1. HfTa2SiGe (Pmc21): r2SCAN density of electronic states g(E) within roughly 0.4 eV on either side of the Fermi level 0.281 states/eV per atom, G_H 120.7 GPa, Young's modulus (Voigt–Reuss–Hill average) 299.2 GPa, mixing enthalpy with respect to P4/mbm HfTa2Si2 and P4/mbm HfTa2Ge2 1.306 meV per atom, Poisson's ratio (Hill) 0.240, v_L (polycrystal) 5.249 km/s
2. Nb15Ru (Pm-3m), neutral Nb vacancy (site 1 of 4), 32-atom cell: r2SCAN density of electronic states g(E) within roughly 0.4 eV on either side of the Fermi level 1.162 states/eV per atom
3. MnNi5AlGa (Fmm2): LDA density of electronic states g(E) within roughly 0.4 eV on either side of the Fermi level 0.771 states/eV per atom, DOS spin polarization near E_F 13.04 %, maximum atom-resolved spin moment 3.217 μB
4. Hf4Se5Te5Zr (P3m1, #156): rev-vdW-DF2 density of electronic states g(E) within roughly 0.4 eV on either side of the Fermi level 0.266 states/eV per atom
5. 3R-TaSe2 (R3m), Bi substituting for Ta, 11.1% Bi: r²SCAN+D3(BJ) density of electronic states g(E) within roughly 0.4 eV on either side of the Fermi level 0.478 states/eV per atom
6. Al2ScSi2 (P-3m1, #164), manganese-on-scandium substitution, Mn doping level: 11.1%: PBEsol density of electronic states g(E) within roughly 0.4 eV on either side of the Fermi level 0.337 states/eV per atom, DOS spin polarization near E_F -3.71 %, total spin moment m_s of the cell 4.243 μB, maximum atom-resolved spin moment 3.773 μB
7. CMg2Rh6 (Fm-3m, #225): r²SCAN-L density of electronic states g(E) within roughly 0.4 eV on either side of the Fermi level 0.768 states/eV per atom
8. MgPd9Ti2 (P4/mmm, #123), neutral titanium vacancy, periodic cell with 48 atoms: HSEsol density of electronic states g(E) within roughly 0.4 eV on either side of the Fermi level 0.538 states/eV per atom
9. AlN3Zr4 (P6_3/mmc, #194), carbon-on-nitrogen substitution (site 1 of 2), substituted fraction x = 1/18: HSE12s density of electronic states g(E) within roughly 0.4 eV on either side of the Fermi level 0.199 states/eV per atom
10. Ag5Pd6Sn (P2/m, #10), neutral silver-on-palladium antisite (next to 6 Ag, 4 Pd and 2 Sn), periodic cell with 24 atoms: PBEsol density of electronic states g(E) within roughly 0.4 eV on either side of the Fermi level 0.283 states/eV per atom
11. Cu5Ru (Pm, #6): HSE06 density of electronic states g(E) within roughly 0.4 eV on either side of the Fermi level 0.294 states/eV per atom
12. Np3Se4 (I-43d, #220): MGGAC density of electronic states g(E) within roughly 0.4 eV on either side of the Fermi level 0.387 states/eV per atom, DOS spin polarization near E_F 48.13 %, maximum atom-resolved spin moment 4.088 μB